Simulation summary

W on the Ni site at the (101) twin boundary in MnP-type NiSi, one impurity atom per 1.01 nm²
functional: RPBE
remark: not checked against measurements
segregation energy from a substitutional site in bulk NiSi (negative if bound) (most stable site): -0.15 eV